At the PET-OMat-S (machine-learned potential) level, tetragonal Cd₂OTe (I4̄2d, #122) (+3% biaxial strain in the (001) plane, other dimensions held) shows a lowest zone-centre optic mode frequency (negative when imaginary) of 44.44 cm^-1.